Simulation summary

[rVV10] Pb4O2SBr2 (C2/m): volume per atom = 26.2 Å^3/atom
[r²SCAN] Zr₃Ag₅ (P4/mmm): volume per atom = 19.5 Å^3/atom
[PET-OMat-S (machine-learned potential)] Zn₂Al₂InMnS₈ (C2/m): volume per atom = 19.2 Å^3/atom
[PBEsol] NbNiSi (Pnma): volume per atom = 13.2 Å^3/atom
[vdW-DF-C09] MgHgZn₂Se₂S₂ (Cm): volume per atom = 23.7 Å^3/atom
[r²SCAN] AuGaSe2 (I-42m): volume per atom = 26.7 Å^3/atom
[r²SCAN] KHg2AlS4 (I222): volume per atom = 26.1 Å^3/atom
[PBEsol] CdZnGe₂O₆ (C2/c): volume per atom = 13.1 Å^3/atom
[HSE06] VAu₅ (P2/m): volume per atom = 17.4 Å^3/atom
[PET-OMat-S (machine-learned potential)] Ru₅Ni₆Co (Immm): volume per atom = 12.1 Å^3/atom
[r²SCAN] TiCoAl₂ (R3̄m): volume per atom = 14.6 Å^3/atom
[HSE06] Ca4BiTe2Br (I4/mmm): volume per atom = 32.4 Å^3/atom